With r2SCAN+D3(BJ), we obtain for Pt3TeSe5 (space group P3m1) (remark: doubtful) a c-axis lattice parameter of 15.51 Å.
Calculations on F on the H site in Li₄RhH₄ (space group I4/m) (1 of 16 replaced) with GGA-PBEsol yield a c-axis lattice parameter of 3.987 Å, an average distance from the dopant site to its nearest neighbor of 1.804 Å and a relative variation of the volume per atom of 2.570 %.
Calculations on Ga substituting for Si (next to 4 Si) in GeSi3 (space group R3m) (under +1% of biaxial strain in the (0001) plane ({111} on the underlying cubic axes), 4.17% Ga) with GGA-PBEsol (remark: doubtful) yield a c-axis lattice parameter of 18.97 Å and a mean distance between the dopant and its 4 nearest neighbours of 2.395 Å.
With GGA-PBEsol, we obtain for Au on the Mg site in MgLu₂S₄ (space group I4₁/amd) (1 of 4 replaced) (remark: doubtful) a c-axis lattice parameter of 10.94 Å.
With GGA-PBEsol, we obtain for Sb on the Sn site in SnSi₅ (space group I4̄m2) (1 of 5 replaced) (remark: doubtful) a c-axis lattice parameter of 16.91 Å.
Calculations on I on the Te site (next to 6 Ge) in Sc₂Ge₂Te₅ (space group P3̄m1) (1 of 20 replaced) with rev-vdW-DF2 (remark: doubtful) yield a c-axis lattice parameter of 17.15 Å.
With GGA-PBEsol, we obtain for As on the Te site (site 5 of 6) in ordered Mg₀.₅Zn₀.₅Te (space group P3m1) (16.7% As substitution) (remark: doubtful) a c-axis lattice parameter of 21.94 Å.
With PBE+D3(BJ), we obtain for Sb on the Te site (next to 3 In) in ordered In₀.₂₅Ga₀.₇₅Te₀.₅Se₀.₅ (space group P3m1) (1 of 8 replaced) (remark: doubtful) a c-axis lattice parameter of 16.51 Å and a mean distance between the dopant and its 3 nearest neighbours of 2.830 Å.